Simulation summary

Calculations on the reaction Rh(cod)(Cp)* → Rh(cyclo[CCH2CH2CHCHCH2CH2CH])(Cp)* + H* on Rh(211) precovered with 7.9 O per nm² (1.78 nm² cell, cod: 1,5-cyclooctadiene) with harmonic transition-state theory on r²SCAN+rVV10//rev-vdW-DF2 (remark: the same calculation in rev-vdW-DF2 missed its lab check on clean surfaces' barriers; the surface itself rearranges; the layer rearranges into a higher form than its reference, and a lower one may exist; an adsorbate's ring lies on the surface, and has nearly left its metal; the barrier may be too high, as the path starts above the reactants' lowest state; the slab's lower magnetic state isn't used; may be too fast, as any rise to the separated fragments isn't counted) yield a log10 k$_f$(200 °C) in s⁻¹ of 4.0, a log10 k$_f$(300 °C) in s⁻¹ of 5.7 and a log10 k$_f$(400 °C) in s⁻¹ of 6.8.